Computed values

| formula | symmetry | case | method | remark | ΔE_f [eV] |
|---|---|---|---|---|---|
| MgZnO2 | P-421m | neutral Mg vacancy (site 2 of 2), 32-atom cell, from the pure elements | hybrid DFT (HSE06) | - | 8.62 |
| Al3Ag5 | P-4m2, no. 115 | neutral boron interstitial (B(i)), in the silver-rich limit, using a cell of 32 atoms | OFR2 | doubtful: it includes the strain energy of another functional's geometry | 2.40 |
| SrB2MnO6 | R-3, no. 148 | neutral boron on the manganese site (BMn), 40-atom simulation cell, with respect to the elemental phases | SCAN+rVV10 | doubtful: it includes the strain energy of another functional's geometry | 3.23 |
| Ba2IrPt3Ge4 | P-4m2 | neutral Pt interstitial, 30-atom cell, from the pure elements | TM | doubtful: it includes the strain energy of another functional's geometry | 1.15 |
| BeTi | Pm-3m | neutral Be vacancy, 64-atom cell, Be-rich | PET-OMat-S+D3(BJ) (machine-learned potential) | - | 1.51 |
| ZnHgSTe | I2_12_12_1, no. 24 | neutral sulfur interstitial (S(i)), 32-atom simulation cell, with respect to the elemental phases | GAM | doubtful: it includes the strain energy of another functional's geometry | 1.71 |
| Al4Zn3Sr2Si | P-4m2, no. 115 | neutral silicon interstitial (Si(i)), 30-atom simulation cell, with respect to the elemental phases | r2SCAN-L | doubtful: it includes the strain energy of another functional's geometry | 2.80 |
| NiFeHf6 | C2/m, no. 12 | neutral iron vacancy defect (VFe), 32-atom simulation cell, with respect to the elemental phases | MACE-MPA-0 (machine-learned potential) | - | 1.04 |
| Ga3Al5N4P4 | Pm | neutral Ga vacancy (next to 3 N), 32-atom cell, from the pure elements | r2SCAN+D3(BJ) | doubtful: it includes the strain energy of another functional's geometry | 4.19 |
| Chevrel-phase BiMo6Se8 | - | neutral selenium vacancy defect (VSe) (3-fold site), 30-atom simulation cell, with respect to the elemental phases | DFT (r2SCAN) | - | 2.80 |
| PdMoTi2 | Fm-3m, no. 225 | neutral palladium on the titanium site (PdTi), 32-atom simulation cell, with respect to the elemental phases | hybrid DFT (HSE06) | doubtful: it includes the strain energy of another functional's geometry | 1.27 |
| In2Ru2LaB | P4/mmm, no. 123 | neutral lanthanum vacancy defect (VLa), 24-atom simulation cell, with respect to the elemental phases | DFT-PBEsol | - | 3.16 |
| InNaK2Sb2 | Cmce, no. 64 | neutral antimony vacancy defect (VSb) (9-fold site), 24-atom simulation cell, with respect to the elemental phases | r2SCAN+D3(BJ) | doubtful: it includes the strain energy of another functional's geometry | 2.33 |
| Ta2ZrN4 | Cmcm, no. 63 | neutral nitrogen vacancy defect (VN) (next to 2 Ta and 2 Zr), 42-atom simulation cell, with respect to the elemental phases | DFT-PBEsol | - | 2.84 |
| ScLa3Mg4 | P4/mmm, no. 123 | neutral lanthanum on the magnesium site (LaMg) (9-fold site), 32-atom simulation cell, with respect to the elemental phases | DFT-PBEsol | - | 0.47 |
| BiAu3Sr2 | Fmmm, no. 69 | neutral gold vacancy defect (VAu) (site 2 of 2), 36-atom simulation cell, with respect to the elemental phases | PET-OMAD-S (machine-learned potential) | - | 0.88 |